Compound & Space group & System & Functional & Remark & Result \\
\hline
Ru2Al3 intermetallic & I4/mmm & freestanding (101) thin film (t = 0.36 nm), 6 atomic layers, symmetric Al termination, as-cut d12 = 0.58 Å to the subsurface Al layer, T = 300 K, I ∥ [1-1-1] & PBEsol on rescaled r2SCAN geometries & not checked against measurements; partly reconstructed from the ideal cut & ballistic electrical conductance per unit width with a rigid -0.2 eV shift of the Fermi level 2.47 G₀/nm; ballistic electrical conductance per unit width with a rigid -0.1 eV shift of the Fermi level 1.98 G₀/nm; ballistic electrical conductance per unit width with a rigid +0.1 eV shift of the Fermi level 1.51 G₀/nm; ballistic electrical conductance per unit width with a rigid +0.2 eV shift of the Fermi level 1.68 G₀/nm \\
C & Fd-3m & Al on C's site next to N on C's site, charge -1, spin 1/2, about Cs symmetry, nucleus: C with 4 C at 1.52 to 1.56 Å, 4.17 Å from the atom with the most spin, mean of 2 alike & r2SCAN on HSE06 geometries & in a test radical the isotropic part was over 25% off the all-electron value & isotropic HFCC for ¹³C 14.0 MHz; dipolar ¹³C hyperfine coupling constant T (A∥ = a_iso + 2T) 0.88 MHz \\
cobalt silicide (CoSi2) & Fm-3m & freestanding (100) thin film (t = 1.24 nm), 9 atomic planes, Si termination on each side, ordered O adsorption on the top surface at 7.1 atoms nm⁻² & r2SCAN meta-GGA & this method missed its lab check on elements' work functions; magnetic here, unlike the bulk, perhaps spuriously & average work function of the top and bottom surfaces 4.88 eV \\
Ta-substituted cubic SrTiO3 (Pm-3m) ([Ta] = 6.2×10²⁰ cm⁻³, 3.7% of Ti sites) & - & periodically doped with neutral impurities, r2SCAN cell parameters from before doping, excluding SOC & LAK on r2SCAN geometries & not checked against measurements; forms that distort the whole host were lower & VBM shift upon doping, with host-core alignment -0.047 eV; VBM spectral weight 100 %; tantalum character of the valence band edge 0.0 %; CBM shift upon doping, with host-core alignment 0.031 eV; fraction of spectral weight preserved at the conduction band edge 99 %; tantalum character of the conduction band edge 2.0 % \\
gallium phosphide (GaP) & F-43m & knocked-on phosphorus atom, PKA coordinated by 4 Ga, 144-atom supercell, 0 K, recoil about 3° off [110] and 33° from the direction to a bonded neighbor, impact parameter 0.2 Å with the P atom 3.9 Å ahead, single trajectory, PKA energy 15.7 eV & r2SCAN molecular dynamics & - & potential energy increase ΔU with respect to the ideal lattice after 3.43 fs 0.79 eV; potential energy increase ΔU with respect to the ideal lattice after 5.79 fs 2.33 eV; potential energy increase ΔU with respect to the ideal lattice after 8.31 fs 4.63 eV; potential energy increase ΔU with respect to the ideal lattice after 12.7 fs 7.06 eV; potential energy increase ΔU with respect to the ideal lattice after 17.69 fs 5.19 eV; potential energy increase ΔU with respect to the ideal lattice after 25.9 fs 5.72 eV \\
underdense amorphous InGaZnO4 of density 4.75 g/cm³ & - & O atom (bonded to 2 In, 1 Ga and 1 Zn; 2.75 Å from the defect) at an O vacancy holding two H (charge 0; as two H on metals; the missing O was bonded to 1 In and 3 Zn; nearest metals Zn at 1.8 Å, In at 1.9 Å, Zn at 2.0 Å, Zn at 3.2 Å and Zn at 3.2 Å) & HSE06 on r2SCAN geometries & such values missed their lab check; a learned potential made the glass; includes a lasting rearrangement of the glass & C_Q(¹⁷O) 3.61 MHz \\
(2×1)-reconstructed Si0.5Ge0.5(100) surface with each dimer atom terminated by one chlorine atom & - & etch step (*Si)GeCl3 → *SiCl + GeCl2(g) (GeCl2 leaving; once the site has reacted with 2 HCl), on the Ge atom starting with three Ge–Cl bonds (2.15, 2.15, 2.15 Å) and one Ge–Si bond (2.43 Å), rupture of the 2.15 and 2.43 Å bonds, 1.22 nm² per cell & rev-vdW-DF2//r2SCAN+rVV10 & r2SCAN+rVV10 missed its lab check on desorption; includes the strain of a crowded layer; may include the relief of strain in an etched pit; one random arrangement of the alloy & reaction energy E_rxn with the separated products as the final state 0.02 eV; desorption energy of the gas-phase product 0.35 eV \\
clean Si(111) 2×2 surface with Si adatoms & - & reaction SiH2Br2(g) → SiH2Br* + Br* (dissociative adsorption; SiH2Br goes to the Si rest atom and Br to the Si adatom) at an adatom and the nearest rest atom (bare Si and bare Si), 1.54 nm² supercell & transition-state theory on r2SCAN+rVV10 & this method missed its lab check on barriers; a lower path may exist & log10[k(800 °C)/s⁻¹], starting from the adsorbed state 10.9; log10[k(1000 °C)/s⁻¹], starting from the adsorbed state 11.1 \\
aqueous Ge–Si oxidation reaction between H2O2 and the GeH(OH)2–SiH3 molecular cluster model of SiGe & - & 3 additional explicit water molecules, 1 M etchant, stepwise oxidation, alternative to the lowest pathway found & PBE0-D3(BJ)/SMD//B3LYP-D4 & this method missed its lab check; ωB97M-V's barriers for Ge and SiGe are far above those from measured etch rates & Gibbs free energy barrier at 25 °C (largest rise from the reactants or any preceding minimum) 76.1 kJ/mol \\
fluorinated α-Al2O3(1-102), with 8.2 terminal F and 8.2 bridging F per nm² & - & recoil ejection of O from the surface, kick along the outward normal to the O atom, which has 4 O-Al bonds to the surface and lies 2.41 Å below the highest atom, 1.22 nm² cell at 0 K & r2SCAN meta-GGA & not checked against measurements & unrelaxed binding energy of O (cost of removal as a neutral atom, all atoms fixed) 10.47 eV \\
w-AlN & - & complex formed by a Sc substitutional on Al and a Ge substitutional on Al (Sc_Al–Ge_Al), charge 0, spin 1/2, about C1 symmetry, nucleus: N with 3 Al at 1.88 to 1.92 Å and 1 Ge at 1.93 Å, 1.93 Å from the atom with the most spin & r2SCAN on HSE06 geometries & this charge is never the stable one & e²Qq/h (¹⁴N) 1.70 MHz; N↑ − N↓ in the atom's Voronoi cell 0.110 electrons \\
Ge(111), H-capped at every top Ge atom, with Br in place of 0.8 H per nm² & - & reaction H(surface) + 1/2 Br2(g) → Br(surface) + 1/2 H2(g), 1.25 nm² supercell & rev-vdW-DF2//r2SCAN+rVV10 & r2SCAN+rVV10 missed its lab check on metals & mean differential reaction energy over the range from zero to this coverage -1.40 eV \\
amorphous In2O3 & - & O atom (bonded to 4 In; 3.77 Å from the defect) at two interstitial H from a split H2 (charge 0; as one H on metal and a hydroxyl; the metals nearest to either H are In at 1.7 Å, In at 2.7 Å, In at 2.8 Å, In at 2.9 Å and In at 3.2 Å) & r2SCAN meta-GGA & not checked against measurements; a learned potential made the glass; includes a lasting rearrangement of the glass; with the core hole its sign may differ & initial-state O 1s core-level binding energy shift relative to the O average in the defect-free film 0.33 eV; ΔEB(O 1s, initial state) with respect to the same site in the defect-free cell -0.04 eV \\
splitting of surface-bound HI into hydrogen and iodine adatoms on the (111) face of iridium already carrying 7.8 CO per square nanometer & - & supercell area of 1.03 nm² & r2SCAN+rVV10//rev-vdW-DF2 & the same calculation in rev-vdW-DF2 missed its lab check on clean surfaces' barriers; the layer rearranges into a higher form than its reference, and a lower one may exist; the saddle is mainly another motion than the bond's breaking & Ea of the reverse step, with the products adsorbed apart as the reference 1.88 eV \\
(101) face of α-cristobalite (SiO2) bearing 4.9 single silanols (≡Si–OH) per square nanometre & - & reaction O-SiHCl2* + H2O2 → O-SiHCl(OOH)* + HCl (co-reactant's ligand exchange; following O-H* + SiHCl3 → O-SiHCl2* + HCl; the grafted Si is bonded to one O of the surface), cell area 1.63 nm² & RPBE//r2SCAN+rVV10 & not checked against measurements & ΔE_ads of the pre-reaction complex (negative when bound) -0.15 eV; E(separated products) − E(separated reactants) 0.16 eV; reaction energy ΔE at the best site sampled, with reactants and products at infinite separation -0.06 eV; energy of the adsorbed products relative to the separated reactants, prior to desorption 0.15 eV; desorption energy of the gas-phase product 0.01 eV \\
HfO2/SiO2 on s-Si0.75Ge0.25(001) (pseudomorphic to Si) & - & O atom (bonded to 1 Si at 1.62 Å and 1 Al at 1.69 Å with an angle of 133°; bonded to the added Al; 0.1 Å into the amorphous SiO2 from the Si0.75Ge0.25/SiO2 interface at the channel's lower face) at a Si dangling bond (backed by two Ge and one O) with Al in place of the Si (charge 0; 0.7 Å into the Si0.75Ge0.25 from the Si0.75Ge0.25/SiO2 interface at the channel's lower face) in a stack & r2SCAN ΔSCF on HSE06 geometries & atoms' shifts narrowly missed their lab check; one small model of the interface; the alloy is an ordered stand-in & O 1s core-level shift relative to the same atom in the defect-free structure -0.61 eV \\
clean (110)-oriented In0.5Ga0.5As surface & - & surface In atom (bonded to 3 As, and to 2 O of the adsorbate; 2.4 Å below the adsorbate-free surface's top heavy atom) beside intact adsorbed RuO4, θ = 0.69 nm⁻² & r2SCAN+rVV10 & the alloy is an ordered stand-in; a bond of the surface opens & smallest bonded In–As distance 2.60 Å; distance from In to its farthest bonded As neighbor 2.65 Å; shortest In–O bond length to the adsorbate 2.18 Å; longest surface–adsorbate In–O bond 2.30 Å \\
the gas-phase protolysis Al(NH2)2Cl + NH3 → Al(NH2)3 + HCl & - & - & PW6B95-D3(BJ)//ωB97X-D3(BJ) & - & ΔH of reaction at 298 K 81.9 kJ/mol \\
iridium oxide (IrO2) & P42/mnm & S_i migration, stable configuration: substitutional S on the O sublattice plus the ejected O atom & r2SCAN meta-GGA & not checked against measurements & diffusion barrier along [001] without ZPE correction 1.43 eV; ZPE-corrected diffusion barrier along [001] 1.37 eV \\
monoclinic ZrO2 & P21/c & complex formed by a Ta substitutional on Zr and a N substitutional on O (Ta_Zr–N_O), charge -1, spin 1/2, on the O site with 4 Zr at a mean 2.21 Å, about C1 symmetry, nucleus: Zr with 6 O at 2.07 to 2.32 Å and 1 N at 2.19 Å, 3.26 Å from the atom with the most spin & DD-PBE0 on HSE06 geometries & - & N↑ − N↓ in the atom's Voronoi cell 0.061 electrons \\
amorphous In-Zn oxide (In:Zn = 2:1) & - & O atom (bonded to 3 In and 1 Zn; 2.78 Å from the defect) at an O vacancy with one H 3.3 Å away (charge -1; as H on metal; the missing O was bonded to 3 In and 1 Zn; the metals nearest to the vacant site are In at 1.8 Å, In at 1.9 Å, In at 2.0 Å, In at 3.4 Å and In at 3.5 Å) & r2SCAN meta-GGA & not checked against measurements; a learned potential made the glass; metals trap two of the electrons, and in HSE06 such forms are almost never as stable as charge +1; without the cell's charged background, about 0.2 eV higher per unit of positive charge; with the core hole its sign may differ & initial-state O 1s core-level binding energy shift relative to the O average in the defect-free film 0.56 eV; ΔEB(O 1s, initial state) with respect to the same site in the defect-free cell 0.34 eV \\
gallium arsenide (GaAs) & F-43m & interstitial Cu at the As core of the 60° perfect dislocation, Burgers vector 1/2⟨110⟩, line along ⟨110⟩, glide plane (111), core structure: glide set, with a 5/7 ring and a single period, one defect per 16.0 Å of line & dielectric-dependent r2SCAN hybrid on r2SCAN geometries & the same calculation in r2SCAN missed its lab check in Si; includes the potential of a charged line, which depends on the cell & defect–dislocation interaction energy at defect charge q = +1, with attraction counted as positive 1.32 eV \\
gaseous Pd(MeCp)(allyl) & - & name: (allyl)(methylcyclopentadienyl)palladium & B2GP-PLYP-D3(BJ)//ωB97X-D3(BJ) & not checked against measurements & vertical ionisation energy (VIE) 7.00 eV; adiabatic ionization potential 6.67 eV; EA_ad (rearranged anion structure) 0.25 eV; VDE of the rearranged anion 0.81 eV \\
gas-phase dissociative ionization e⁻ + AlMe(NiPr2) → Al(NiPr2) + CH3⁺ + 2 e⁻ & - & - & CCSD(T)//ωB97X-D3(BJ) & not checked against measurements & thermodynamic threshold energy at 0 K 11.42 eV \\
hydroxylated rutile-SnO2(110) carrying 4.7 terminal OH nm⁻² and 4.7 bridging OH nm⁻² & - & reaction O-InMe(dmp)* + H2O → O-In(OH)(dmp)* + CH4 (co-reactant's ligand exchange; following O-H* + InMe2(dmp) → O-InMe(dmp)* + CH4; the grafted In is bonded to two OH of the surface; dmp = 3-dimethylaminopropyl), 1.29 nm² supercell & r2SCAN+rVV10 & this method missed its lab check on barriers; a higher saddle may lie on the way; a lower path may exist; sensitive to the slab's thickness & activation energy from the adsorbed state 1.50 eV; transition-state energy relative to the separated reactants 0.76 eV; reverse reaction barrier relative to the adsorbed product state 1.98 eV \\
the aqueous cleavage of the Si-N bond of Si(NHSiH3)2(NH2)-NH2 (a cluster model of silicon nitride) by HF2⁻ with NH4⁺ & - & 3 further explicit waters, etchant at 1 mol/L, its parts already together, associative path & PBE0-D3(BJ)/SMD//B3LYP-D4 & this method missed its lab check; the change with temperature is unreliable; ωB97M-V's Si-N barriers are far below those from measured etch rates & log10 of the pseudo-first-order Eyring rate constant per bond in s⁻¹ at 80 °C and 1 mol/L preassociated etchant 7.3 \\
T-phase (P42/nmc) HfO2 (001) film with 6 layers of metal ions and vacuum on both sides & - & indexed with a = 3.6 Å, b = 3.6 Å, c = 5.2 Å, coverage of 4 H2O per 25 Å² on each surface & r2SCAN+rVV10 & not checked against measurements; it may have no barrier to the lower form; some molecules are loosely bound and turn easily; sensitive to the arrangement of H; only metastable; the k-mesh can miss a band edge & Eea relative to the bulk conduction-band edge (mean of both sides) 2.37 eV \\
Al(EtCp)Cl2 adsorbed on Al/Ru-terminated RuAl(110) & - & - & RPBE//rev-vdW-DF2 & the same calculation in rev-vdW-DF2 missed its lab check; an adsorbate's ring lies on the surface, and has nearly left its metal & ΔE_ads (negative for stable adsorption) -1.14 eV; ΔEf [Al(s), CH4(g), HCl(g), H2(g) reference] 4.77 eV \\
α-AlF3(01-12) at its fivefold site & - & ligand transfer F* + CCl4 → Cl* + CFCl3, which hands Cl to a top Al atom (originally bonded to 5 F), 1.92 nm² cell & r2SCAN+rVV10 & - & change in zero-point energy on adsorption, before reaction 0.02 eV \\
lone Fe adatom on an octahedrally coordinated (1T) SnS2 monolayer & - & - & rev-vdW-DF2 & the same calculation in r2SCAN+rVV10 missed its lab check on metal adatoms & Eb of the adatom relative to the free atom (negative = bound) -4.153 eV \\
the gas-phase protolysis W(OH)Cl5 + H2O → W(OH)2Cl4 + HCl & - & - & transition-state theory with Eckart tunneling on r2SCAN-D4//ωB97X-D3(BJ) & the same calculation in ωB97M-V missed its lab check on rates & log10(k∞/cm³ molecule⁻¹ s⁻¹) at 100 °C -22.3; log10(k∞/cm³ molecule⁻¹ s⁻¹) at 200 °C -20.6; log10(k∞/cm³ molecule⁻¹ s⁻¹) at 300 °C -19.4; log10(k∞/cm³ molecule⁻¹ s⁻¹) at 400 °C -18.6 \\
the reaction Ni(CH2CHCH2)2* → Ni(CH2CHCH2)* + CH2CHCH2* on Ni/Si-terminated NiSi(111) precovered with 5.2 I per nm² & - & 1.16 nm² cell & harmonic transition-state theory on optB88-vdW//rev-vdW-DF2 & the same calculation in rev-vdW-DF2 missed its lab check on clean surfaces' barriers; the saddle has no imaginary mode on a rigid slab; the surface itself rearranges; may be too fast, as any rise to the separated fragments isn't counted & common logarithm of the reaction probability per surface collision from the gas phase at 300 °C, layer blocking not included -1.8 \\